r2SCAN+rVV10 gives the polar Pca2₁ phase of ZrO$_2$ with 3.12 cat.% Sr and 6.25 cat.% Ta (stress-free boundary conditions, one quasirandom Zr$_{29}$Ta$_2$SrO$_{64}$ simulation cell, whole-cell polarization switching that swaps polar and spacer layers) a transition-state volume per cation of 34.20 Å3 and a calculated energy band gap (at the transition state) of 4.37 eV.

r2SCAN+rVV10 gives zb-AlN:Be,Ge with Be on 8.33% and Ge on 8.33% of cation sites (stress-free, Al$_{40}$Be$_4$Ge$_4$N$_{48}$ SQS supercell, one configuration) a V/N$_{cation}$ of 20.46 Å3.

r2SCAN+rVV10 predicts that polar orthorhombic ZrO$_2$ (space group 29) with cation-site La at 6.25% and compensating O vacancies on 1.56% of the O sublattice ((111) film under 0% biaxial strain, one quasirandom Zr$_{30}$La$_2$O$_{63}$ supercell, lowest of the unconstrained polarization-reversal paths found, 32 f.u. reversed) has a transition-state volume per cation of 34.52 Å3 and a calculated energy band gap (at the transition state) of 4.08 eV.

r2SCAN+rVV10 predicts that La,Cl-codoped polar orthorhombic ZrO$_2$ (Pca2₁) with La on 3.12% of cation sites and Cl on 1.56% of anion sites (stress-free, single Zr$_{31}$LaO$_{63}$Cl special quasirandom structure, collective polarization reversal through the Pbcm intermediate with oxygen crossing the cation planes) has a transition-state volume per cation of 33.86 Å3 and a calculated energy band gap (at the transition state) of 4.18 eV.

r2SCAN+rVV10 gives layered h-Al$_{0.75}$Sc$_{0.25}$N (constrained flat) doped with 2.08 cat.% Si and with C on 2.08% of the anion sites (stress-free, Al$_{35}$Sc$_{12}$SiCN$_{47}$ SQS supercell, one configuration) a V/N$_{cation}$ of 21.20 Å3 and a c/a ratio of 1.259.

r2SCAN+rVV10 gives polar orthorhombic (Pca21) HfO2 with La on 3.12% of the cation sites and V on 3.12% of the cation sites (stress-free, one quasi-random Hf30LaVO64 cell, lowest unconstrained path found for polarization reversal in 32 formula units) a transition-state volume per cation of 33.66 Å3 and a calculated energy band gap (at the transition state) of 2.61 eV.

r2SCAN+rVV10 gives wurtzite AlN with 16.7% Ca and 16.7% Sn on the cation sublattice (fully relaxed, one Al$_{32}$Ca$_8$Sn$_8$N$_{48}$ SQS, uniform switching through the layered hexagonal (P6_3/mmc) structure) a transition-state volume per cation of 23.05 Å3, a c/a ratio at the saddle point of 1.283 and a calculated energy band gap (at the transition state) of 1.29 eV.

r2SCAN+rVV10 gives wurtzite Al0.75Sc0.25N with Ca on 8.33% of the cation sites and Hf on 8.33% of the cation sites (stress-free, one quasi-random Al28Sc12Hf4Ca4N48 cell, lowest unconstrained path found for polarization reversal in 48 formula units) a transition-state volume per cation of 24.34 Å3, a c/a ratio at the saddle point of 1.480 and a calculated energy band gap (at the transition state) of 2.58 eV.